First-principles data

At the r2SCAN level, tin atom replacing nickel at the Σ3 [1-10](112) symmetric tilt grain boundary in NiAl of CsCl type (on a Ni site at a distance of 1.3 Å from the grain boundary plane, 1 solute atom per 0.80 nm² of boundary) (remark: not checked against measurements) shows a ΔE<sub>seg</sub> from a substitutional site in bulk NiAl (negative = attractive) of -0.76 eV.